ordered ScSb0.5As0.5 (space group R-3m) by r2SCAN meta-GGA → formation energy -1.35 eV per atom
MoV2Nb2Ta (space group Cmmm) by HSE06 hybrid DFT → computed band gap 0.00 eV